## amorphous indium gallium oxide with an atomic In:Ga ratio of 1:5, O atom (bonded to 3 In and 1 Ga at 1.89 to 2.33 Å), defect-free, quenched sample 5
DFT-r2SCAN results
remark: such values missed their lab check; a learned potential made the glass
quadrupole coupling C_Q of ¹⁷O: -3.62 MHz
field-gradient asymmetry η: 0.45

## amorphous In-Ga-Zn oxide (In:Ga:Zn = 1:4:1), O atom (bonded to 2 Ga and 2 Zn at 1.86 to 2.14 Å), defect-free, quenched sample 6
HSE06 on r²SCAN geometries results
remark: such values missed their lab check; a learned potential made the glass
quadrupole coupling C_Q of ¹⁷O: 3.42 MHz

## amorphous In-Zn oxide (In:Zn = 1:3), O atom (bonded to 1 In and 3 Zn; 2.52 Å from the defect) at an O vacancy holding one H (charge -1; as H on metal; the missing O was bonded to 2 In and 2 Zn; nearest metals Zn at 2.1 Å, In at 2.2 Å, In at 2.3 Å, Zn at 2.8 Å and Zn at 3.0 Å)
HSE06 on r²SCAN geometries results
remark: such values missed their lab check; a learned potential made the glass; it may ionize in a larger cell; metals trap two of the electrons, and in HSE06 such forms are almost never as stable as charge +1
quadrupole coupling C_Q of ¹⁷O: 2.31 MHz

## amorphous gallium zinc oxide with an atomic Ga:Zn ratio of 1:1, O atom (bonded to 2 Ga and 1 Zn at 1.86 to 2.01 Å), defect-free, quenched sample 3
HSE06 on r²SCAN geometries results
remark: such values missed their lab check; a learned potential made the glass
quadrupole coupling C_Q of ¹⁷O: -5.12 MHz

## amorphous InGaZnO_x (In/Ga/Zn molar ratio 5/1/3), O atom (bonded to 2 In and 1 Ga; 3.73 Å from the defect) at interstitial H (charge -1; as H on metal; nearest metals Zn at 1.7 Å, In at 1.9 Å, In at 2.7 Å, In at 3.3 Å and Ga at 3.3 Å)
HSE06 on r²SCAN geometries results
remark: such values missed their lab check; a learned potential made the glass; usually not the lowest form at this charge
quadrupole coupling C_Q of ¹⁷O: 5.56 MHz

## In2O3 (amorphous), O atom (bonded to 3 In; 3.32 Å from the defect) at interstitial H (charge -1; as H on metal; nearest metals In at 1.7 Å, In at 2.2 Å, In at 2.6 Å, In at 2.8 Å and In at 2.9 Å)
HSE06 on r²SCAN geometries results
remark: such values missed their lab check; a learned potential made the glass; usually not the lowest form at this charge
quadrupole coupling C_Q of ¹⁷O: 4.53 MHz

## amorphous indium gallium oxide with an atomic In:Ga ratio of 1:2, O atom (bonded to 1 In and 2 Ga at 1.90 to 2.15 Å), defect-free, quenched sample 5
DFT-r2SCAN results
remark: such values missed their lab check; a learned potential made the glass
quadrupole coupling C_Q of ¹⁷O: 3.08 MHz
field-gradient asymmetry η: 0.82

## amorphous InGaZnO_x (In/Ga/Zn molar ratio 1/1/2), O atom (bonded to 2 In and 1 Ga at 1.81 to 2.13 Å), defect-free, quenched sample 7
DFT-r2SCAN results
remark: such values missed their lab check; a learned potential made the glass
quadrupole coupling C_Q of ¹⁷O: 4.36 MHz
field-gradient asymmetry η: 0.68

## amorphous InGaZnO_x (In/Ga/Zn molar ratio 2/3/1), O atom (bonded to 3 Ga; 3.64 Å from the defect) at interstitial H (charge -1; as a hydroxyl; nearest metals Zn at 2.3 Å, Zn at 2.4 Å, In at 2.6 Å, Ga at 2.6 Å and Ga at 2.7 Å)
HSE06 on r²SCAN geometries results
remark: such values missed their lab check; a learned potential made the glass; metals trap two of the electrons, and in HSE06 such forms are almost never as stable as charge +1; includes a lasting rearrangement of the glass
quadrupole coupling C_Q of ¹⁷O: 5.21 MHz

## amorphous gallium zinc oxide with an atomic Ga:Zn ratio of 1:5, O atom (bonded to 1 Ga and 3 Zn; 2.91 Å from the defect) at interstitial H (charge +1; as a hydroxyl; nearest metals Zn at 2.5 Å, Zn at 2.6 Å, Zn at 2.6 Å, Zn at 2.7 Å and Zn at 2.7 Å)
DFT-r2SCAN results
remark: such values missed their lab check; a learned potential made the glass; includes a lasting rearrangement of the glass
quadrupole coupling C_Q of ¹⁷O: -3.80 MHz
field-gradient asymmetry η: 0.35

## amorphous InGaZnO_x (In/Ga/Zn molar ratio 2/1/2), O atom (bonded to 1 In, 1 Ga and 1 Zn; to 2 In, 1 Ga and 1 Zn without the defect; 2.38 Å from the defect) at an O vacancy holding one H (charge +1; as H on metal; the missing O was bonded to 2 In and 1 Zn; nearest metals In at 2.1 Å, Zn at 2.5 Å, Zn at 2.6 Å, In at 2.7 Å and Zn at 3.2 Å)
LAK on r²SCAN geometries results
remark: such values missed their lab check; a learned potential made the glass
quadrupole coupling C_Q of ¹⁷O: 3.99 MHz

## amorphous indium zinc oxide with an atomic In:Zn ratio of 1:5, O atom (bonded to 1 In and 3 Zn at 1.92 to 2.17 Å), defect-free, quenched sample 3
HSE06 on r²SCAN geometries results
remark: such values missed their lab check; a learned potential made the glass
quadrupole coupling C_Q of ¹⁷O: 2.61 MHz

## InGaZnO4 (amorphous), O atom (bonded to 2 In, 1 Ga and 1 Zn; 3.24 Å from the defect) at an O vacancy holding one H (charge -1; as H on metal; the missing O was bonded to 2 Ga and 1 Zn; nearest metals Ga at 1.4 Å, Zn at 1.9 Å, Ga at 2.3 Å, Ga at 3.0 Å and Zn at 3.4 Å)
HSE06 on r²SCAN geometries results
remark: such values missed their lab check; a learned potential made the glass; it may ionize in a larger cell; metals trap two of the electrons, and in HSE06 such forms are almost never as stable as charge +1
quadrupole coupling C_Q of ¹⁷O: 2.02 MHz

## amorphous indium gallium oxide with an atomic In:Ga ratio of 1:1, O atom (bonded to 2 In and 1 Ga at 1.84 to 2.24 Å), defect-free, quenched sample 6
DFT-r2SCAN results
remark: such values missed their lab check; a learned potential made the glass
quadrupole coupling C_Q of ¹⁷O: 4.56 MHz
field-gradient asymmetry η: 0.60

## amorphous indium zinc oxide with an atomic In:Zn ratio of 5:1, O atom (bonded to 4 In; 3.40 Å from the defect) at an O vacancy holding one H (charge +1; as H on metal; the missing O was bonded to 4 In; nearest metals In at 2.1 Å, In at 2.2 Å, In at 2.2 Å, In at 2.4 Å and In at 3.8 Å)
LAK on r²SCAN geometries results
remark: such values missed their lab check; a learned potential made the glass; includes a lasting rearrangement of the glass
quadrupole coupling C_Q of ¹⁷O: 2.45 MHz

## amorphous In-Ga-Zn oxide (In:Ga:Zn = 1:3:2), O atom (bonded to 1 Ga and 2 Zn; 2.31 Å from the defect) at an O vacancy with one H 2.6 Å away (charge -1; as H on metal; the missing O was bonded to 1 Ga and 3 Zn; the metals nearest to the vacant site are Ga at 1.5 Å, Zn at 1.7 Å, Zn at 1.8 Å, Zn at 3.0 Å and Ga at 3.3 Å)
HSE06 on r²SCAN geometries results
remark: such values missed their lab check; a learned potential made the glass; metals trap two of the electrons, and in HSE06 such forms are almost never as stable as charge +1
quadrupole coupling C_Q of ¹⁷O: 4.86 MHz

## Ga2O3 (amorphous), O atom (bonded to 3 Ga; 3.61 Å from the defect) (the higher in coupling of 2 such) at interstitial H (charge -1; as a hydroxyl; nearest metals Ga at 2.4 Å, Ga at 2.6 Å, Ga at 3.0 Å, Ga at 3.4 Å and Ga at 3.4 Å)
DFT-r2SCAN results
remark: such values missed their lab check; a learned potential made the glass; metals trap two of the electrons; includes a lasting rearrangement of the glass
quadrupole coupling C_Q of ¹⁷O: 5.93 MHz
field-gradient asymmetry η: 0.20

## amorphous In-Ga-Zn oxide (In:Ga:Zn = 4:1:1), O atom (bonded to 4 In; 3.70 Å from the defect) at interstitial H (charge +1; as a hydroxyl; nearest metals Zn at 2.4 Å, Ga at 2.5 Å, In at 2.6 Å, In at 2.8 Å and In at 2.9 Å)
LAK on r²SCAN geometries results
remark: such values missed their lab check; a learned potential made the glass
quadrupole coupling C_Q of ¹⁷O: -2.26 MHz

## amorphous gallium zinc oxide with an atomic Ga:Zn ratio of 2:1, O atom (bonded to 3 Ga at 1.88 to 1.94 Å), defect-free, quenched sample 6
HSE06 on r²SCAN geometries results
remark: such values missed their lab check; a learned potential made the glass
quadrupole coupling C_Q of ¹⁷O: 6.19 MHz

## amorphous gallium zinc oxide with an atomic Ga:Zn ratio of 1:2, O atom (bonded to 4 Zn; 2.99 Å from the defect) at an O vacancy holding one H (charge -1; as H on metal; the missing O was bonded to 1 Ga and 3 Zn; nearest metals Zn at 1.7 Å, Ga at 1.9 Å, Zn at 1.9 Å, Zn at 2.0 Å and Zn at 3.5 Å)
HSE06 on r²SCAN geometries results
remark: such values missed their lab check; a learned potential made the glass; it may ionize in a larger cell; metals trap two of the electrons, and in HSE06 such forms are almost never as stable as charge +1
quadrupole coupling C_Q of ¹⁷O: -2.44 MHz

## amorphous InGaZnO_x (In/Ga/Zn molar ratio 3/2/1), O atom (bonded to 4 In at 2.16 to 2.32 Å), defect-free, quenched sample 8
HSE06 on r²SCAN geometries results
remark: such values missed their lab check; a learned potential made the glass; the sign means little, as η is near 1
quadrupole coupling C_Q of ¹⁷O: 3.18 MHz

## amorphous indium gallium oxide with an atomic In:Ga ratio of 2:1, O atom (bonded to 2 In and 1 Ga; 2.30 Å from the defect) at interstitial H (charge -1; as H on metal; nearest metals Ga at 1.7 Å, In at 1.9 Å, Ga at 3.0 Å, In at 3.2 Å and In at 3.4 Å)
DFT-r2SCAN results
remark: such values missed their lab check; a learned potential made the glass; the structure isn't a minimum in HSE06; usually not the lowest form at this charge
quadrupole coupling C_Q of ¹⁷O: 6.13 MHz
field-gradient asymmetry η: 0.59

## amorphous indium gallium oxide with an atomic In:Ga ratio of 3:1, O atom (bonded to 2 In and 1 Ga; 2.86 Å from the defect) at an O vacancy (charge 0; the missing O was bonded to 4 In; nearest metals In at 1.7 Å, In at 2.3 Å, In at 2.6 Å, In at 2.7 Å and Ga at 2.9 Å)
LAK on r²SCAN geometries results
remark: such values missed their lab check; a learned potential made the glass; it may ionize in a larger cell
quadrupole coupling C_Q of ¹⁷O: 5.43 MHz

## amorphous In-Zn oxide (In:Zn = 1:1), O atom (bonded to 3 In and 1 Zn; 3.56 Å from the defect) at an O vacancy with one H 2.0 Å away (charge -1; as H on metal; the missing O was bonded to 3 In and 1 Zn; the metals nearest to the vacant site are Zn at 1.5 Å, In at 2.0 Å, In at 2.3 Å, In at 2.8 Å and In at 3.0 Å)
DFT-r2SCAN results
remark: such values missed their lab check; a learned potential made the glass; it may ionize in a larger cell; metals trap two of the electrons, and in HSE06 such forms are almost never as stable as charge +1; the sign means little, as η is near 1
quadrupole coupling C_Q of ¹⁷O: -1.46 MHz
field-gradient asymmetry η: 0.97

## amorphous InGaZnO_x (In/Ga/Zn molar ratio 1/1/4), O atom (bonded to 1 In, 1 Ga and 2 Zn; 3.89 Å from the defect) at interstitial H (charge -1; as a hydroxyl; nearest metals Ga at 2.4 Å, Ga at 2.6 Å, Ga at 2.6 Å, Zn at 2.7 Å and Zn at 2.8 Å)
DFT-r2SCAN results
remark: such values missed their lab check; a learned potential made the glass; it may ionize in a larger cell; metals trap two of the electrons, and in HSE06 such forms are almost never as stable as charge +1; includes a lasting rearrangement of the glass
quadrupole coupling C_Q of ¹⁷O: -1.58 MHz
field-gradient asymmetry η: 0.82

## amorphous InGaZnO_x (In/Ga/Zn molar ratio 2/1/3), O atom (bonded to 3 In and 1 Zn; 3.21 Å from the defect) at an O vacancy holding one H (charge -1; as H on metal; the missing O was bonded to 2 In, 1 Ga and 1 Zn; nearest metals In at 2.0 Å, In at 2.2 Å, Zn at 2.5 Å, Ga at 3.0 Å and Zn at 3.1 Å)
HSE06 on r²SCAN geometries results
remark: such values missed their lab check; a learned potential made the glass; metals trap two of the electrons, and in HSE06 such forms are almost never as stable as charge +1
quadrupole coupling C_Q of ¹⁷O: 2.98 MHz

## amorphous indium zinc oxide with an atomic In:Zn ratio of 2:1, O atom (bonded to 3 In and 1 Zn; to 4 In without the defect; 3.25 Å from the defect) at an O vacancy (charge 0; the missing O was bonded to 3 In; nearest metals In at 1.9 Å, In at 2.0 Å, In at 2.5 Å, Zn at 3.0 Å and Zn at 3.1 Å)
LAK on r²SCAN geometries results
remark: such values missed their lab check; a learned potential made the glass
quadrupole coupling C_Q of ¹⁷O: 2.46 MHz

## amorphous indium zinc oxide with an atomic In:Zn ratio of 1:2, O atom (bonded to 2 In and 1 Zn at 1.95 to 2.10 Å), defect-free, quenched sample 7
DFT-r2SCAN results
remark: such values missed their lab check; a learned potential made the glass
quadrupole coupling C_Q of ¹⁷O: 4.86 MHz
field-gradient asymmetry η: 0.75

## amorphous In-Ga-Zn oxide (In:Ga:Zn = 3:1:1), O atom (bonded to 3 In and 1 Zn at 2.07 to 2.21 Å), defect-free, quenched sample 7
HSE06 on r²SCAN geometries results
remark: such values missed their lab check; a learned potential made the glass
quadrupole coupling C_Q of ¹⁷O: -3.26 MHz

## amorphous gallium zinc oxide with an atomic Ga:Zn ratio of 5:1, O atom (bonded to 2 Ga and 1 Zn; 2.87 Å from the defect) at an O vacancy (charge +2; the missing O was bonded to 3 Ga; nearest metals Ga at 2.0 Å, Ga at 2.2 Å, Ga at 2.2 Å, Ga at 3.1 Å and Ga at 3.6 Å)
HSE06 on r²SCAN geometries results
remark: such values missed their lab check; a learned potential made the glass
quadrupole coupling C_Q of ¹⁷O: 5.34 MHz

## amorphous In-Ga-Zn oxide (In:Ga:Zn = 10:1:1), O atom (neighbours In at 2.05 Å (which has 5 O), In at 2.09 Å (5 O), In at 2.18 Å (5 O); 2.56 Å from the defect) at an O vacancy holding one H (charge +1; as H on metal; the missing O was bonded to 3 In and 1 Ga; nearest metals Ga at 1.8 Å, In at 2.2 Å, In at 2.5 Å, In at 2.8 Å and In at 3.6 Å)
LAK on r²SCAN geometries results
remark: such values missed their lab check; a learned potential made the glass; the structure isn't a minimum in HSE06
quadrupole coupling C_Q of ¹⁷O: 5.22 MHz
field-gradient asymmetry η: 0.84

## amorphous InGaZnO_x (In/Ga/Zn molar ratio 1/2/1), O atom (bonded to 1 In and 2 Ga; 2.95 Å from the defect) at an O vacancy (charge +2; the missing O was bonded to 1 In and 2 Ga; nearest metals In at 2.4 Å, Ga at 2.4 Å, Zn at 2.7 Å, Zn at 2.8 Å and Zn at 3.0 Å)
DFT-r2SCAN results
remark: such values missed their lab check; a learned potential made the glass
quadrupole coupling C_Q of ¹⁷O: 5.79 MHz
field-gradient asymmetry η: 0.45